When YNi2GeSb (#42) is calculated with HSE06, the D(E) averaged from about 0.4 eV below to about 0.4 eV above EF is 0.334 states/eV per atom.
When ScInO3 (R-3) is calculated with SCAN, the hole effective mass mh* harmonically averaged over directions is 1.809 m₀.